formula  space group  case  functional  remark  result
TaTi2Mo3Al2  C2  -  DFT (PBEsol)  -  lowest Γ-point phonon frequency excluding acoustic modes (imaginary reported as negative) 84.91 cm-1
LiCd2GaS4  I-42m  -1.5% isotropic strain within the (001) plane  HSE06 hybrid DFT  -  lowest Γ-point phonon frequency excluding acoustic modes (imaginary reported as negative) 69.28 cm-1
SrCaAuSb  F-43m  +1.5% uniaxial deformation along [100]  r2SCAN meta-GGA  -  lowest Γ-point phonon frequency excluding acoustic modes (imaginary reported as negative) 38.74 cm-1
LaTiCu2Ga  I-4m2  -  HISS  doubtful: it relaxed to a cell whose proportions differ from the given one's by over 8%  lowest Γ-point phonon frequency excluding acoustic modes (imaginary reported as negative) 110.0 cm-1
CdHg2Zn2S5  R3m  -  r2SCAN meta-GGA  -  lowest Γ-point phonon frequency excluding acoustic modes (imaginary reported as negative) 17.66 cm-1
MgGa2HfO6  R3  +2.4% uniaxial strain along [11-20]  DFT (PBEsol)  -  lowest Γ-point phonon frequency excluding acoustic modes (imaginary reported as negative) 136.8 cm-1; average high-frequency dielectric constant 4.344; long-wavelength index of refraction (isotropic average) 2.084
ordered AlAs0.75Sb0.25  P3m1  cell parameters taken from Ga4As3Sb  r2SCAN meta-GGA  -  lowest Γ-point phonon frequency excluding acoustic modes (imaginary reported as negative) 50.04 cm-1
Sr2Cu2In  Immm  -  DFT (PBEsol)  -  lowest Γ-point phonon frequency excluding acoustic modes (imaginary reported as negative) 90.45 cm-1
L10 FePt  P4/mmm  -  PET-OMat-S (machine-learned potential)  -  lowest Γ-point phonon frequency excluding acoustic modes (imaginary reported as negative) 155.0 cm-1
YCuTe2  P-3m1  -  WC  -  lowest Γ-point phonon frequency excluding acoustic modes (imaginary reported as negative) 69.60 cm-1
AlNb2W3  P4/mmm  -  PET-MAD-S 1.6 (machine-learned potential)  -  lowest Γ-point phonon frequency excluding acoustic modes (imaginary reported as negative) 84.50 cm-1
LiSr2AgO4  P4/mmm  -3% uniaxial deformation along [001]  r2SCAN meta-GGA  -  lowest Γ-point phonon frequency excluding acoustic modes (imaginary reported as negative) 113.2 cm-1